Calculated properties

crystal & symmetry & theory & result \\
\hline
Ti3Co2Au3 & P-62m & r²SCAN & shear modulus 73.3 GPa; Young's modulus 190 GPa; Poisson ratio 0.30; density 11.8 g/cm³; hydrostatic bulk modulus 155 GPa; universal anisotropy index 0.14 \\
trigonal ZrHf$_{2}$C$_{3}$ & P$\bar{3}$m1 & r²SCAN & absorption of a small sphere in water (400 to 700 nm) 16 μm²/μm³; absorption of a small sphere in water (700 to 1350 nm) 6.7 μm²/μm³ \\
rhombohedral PuPa$_{2}$O$_{7}$ & R$\bar{3}$m & r²SCAN & energy above hull 3 meV/atom; cohesive energy 7.35 eV/atom; density 10.09 g/cm³ \\
monoclinic W$_{2}$EuCsO$_{8}$ & C2/c & r²SCAN & electron mass (at 9° from the normal to the ab plane) 21 m_e; electron mass (along b) 25 m_e \\
orthorhombic K$_{2}$SbCl$_{3}$F$_{2}$ & P2$_{1}$2$_{1}$2$_{1}$ & r²SCAN & bulk modulus 17 GPa \\
Y2(CN2)NCl & Cmmm & r²SCAN & electron mass (along b) 0.66 m_e; electron mass (along c) 0.85 m_e; electron mass (along a) 1.0 m_e \\
tetragonal PuSF & P4/nmm & r²SCAN & states at the Fermi level per eV per atom of its element (Pu 6d) 0.032; states at the Fermi level per eV per atom of its element (Pu 5f) 0.47; states at the Fermi level per eV per atom of its element (S 3p) 0.032; states at the Fermi level per eV per atom of its element (F 2p) 0.003 \\
monoclinic Ag$_{3}$CsSe$_{2}$ & C2/m & r2SCAN+rVV10 shifted to the HSE06 gap & refractive index at long wavelengths 2.71; electronic permittivity 7.35; refractive index at 589 nm 2.95; birefringence at long wavelengths 0.046; birefringence at 589 nm 0.252; onset of direct absorption at 1 per μm 1.06 eV \\
RbPdUS3 & Cmcm & r2SCAN+rVV10 & electron mass (along a) 2.8 m_e; electron mass (along b) 24 m_e; electron mass (along c) 27 m_e \\
Ta2GeC & R3m & r²SCAN & mean Bader charge (Ta) 1.46 e; mean Bader charge (Ge) -0.94 e; mean Bader charge (C) -1.98 e \\
orthorhombic Cr$_{2}$MnBiO$_{8}$ & Cmmm & r2SCAN+U & magnetic moment 0.17 μB/atom \\
TaVSe4 & C2/m & HSE & calculated band gap 0.00 eV \\